r2SCAN+rVV10 predicts that Ba2CuO3 (space group Immm, No. 71) has a calculated minimum vertical gap between the valence and conduction bands of 1.02 eV.